Computed values

With PBEsol, we obtain for GaAsSiO (#129) (on the lattice of CrAsSiO) a lowest zone-center optical phonon frequency (negative if imaginary) of -76.71 cm^-1.

With PET-OMat-S (machine-learned potential), we obtain for InBSb$_{2}$ (#115) (-1% uniaxial strain along [100]) (remark: without LO-TO splitting) an ω$_{max}$(Γ) of 489 cm^-1.

With r²SCAN+D3(BJ)-ATM+SOC, we obtain for La$_{2}$AgCu (#38) an enthalpy of formation of -0.17 eV per atom.

Calculations on Ga$_{4}$Al$_{3}$N$_{5}$AsP (#8) with r²SCAN+D3(BJ) (remark: doubtful: it includes the strain energy of another functional's geometry) yield an enthalpy of formation of -0.69 eV per atom.